DFT results

| compound | space group | system | theory | result |
|---|---|---|---|---|
| YSc₂In₂N₅ | C2/m | - | DFT-PBEsol | speed of sound (shear waves, polycrystal) 4.116 km s⁻¹; Debye temperature from elastic constants 588.9 K |
| Cd2ZnTe3 | Cmc21 | (110) surface, 8.8 Å film | DFT-PBEsol | EA 3.67 eV |